| Compound | Space group | Theory | Bipolar splitting [eV] |
|---|---|---|---|
| SnFe2MnCo2O8 | C2/m | r2SCAN+U | 0.74 |